DFT results

When Cl interstitial in amorphous In-Ga-Zn-O (In:Ga:Zn = 2:3:1) (at a site where it rests at charge -1 as a chloride ion, with Cl bonded to In at 2.62 Å, Ga at 2.66 Å, In at 2.69 Å, In at 2.72 Å, Fermi level at the conduction band minimum, against ½Cl2) is calculated with r2SCAN meta-GGA (remark: a learned potential made the glass; not checked against measurements; one site in one model), the defect formation energy E^f[X^q] for q = -1 is -1.17 eV.